Nowotny–Juza lithium zinc nitride by PBEsol => shear modulus (VRH average) 93.01 GPa, E_Hill 224.0 GPa, elastic constant C11 291.5 GPa, elastic constant C12 43.67 GPa, elastic constant C44 76.66 GPa
TaRu5 (P4/mmm), on the lattice of TaCu5 by LDA => DOS within ~0.2 eV of EF 1.049 states/eV per atom
monoclinic BaK₂SnS₂Se₂ (#5) by r2SCAN => formation energy per atom -1.4 eV per atom
Ca2NI (P63/mmc), at 0.5 GPa by r2SCAN (remark: without LO-TO splitting) => top zone-centre optical mode 473 cm^-1
tetragonal InSb₂O₄Br (#123) by MACE-MPA-0 (machine-learned potential) => incompressibility 70 GPa
monoclinic ScHfZr₃ (#8), (001) biaxial strain, ε = +1.6% by PBEsol => volume per atom 22 A^3/atom
orthorhombic MgTaPt₂ (#25) by r2SCAN => DOS within ~0.2 eV of EF 0.513 states/eV per atom, ⟨vF⟩ 5.500 10⁵ m/s, direction-averaged Drude plasma frequency 5.458 eV, product of resistivity and electron mean free path, averaged over directions 10.12 10⁻¹⁶ Ω m²
monoclinic Mg₄Pd₆SbAs (#12) by SOGGA11 => volume per atom 17 A^3/atom
chalcopyrite CuBSe₂, +3% strain along the [110] axis, no transverse cell relaxation by PBEsol => static relative permittivity 11
hexagonal NiGaO₃ (#194) by rev-vdW-DF2 => DOS within ~0.2 eV of EF 0.257 states/eV per atom, spin polarisation near the Fermi level 98.35 %, maximum atom-resolved spin moment 0.749 Bohr magnetons
trigonal TlMgGaCl₆ (#149) by LDA => volume per atom 25 A^3/atom
trigonal In₂GaAsSb₂ (#156) by rev-vdW-DF2 => volume per atom 32 A^3/atom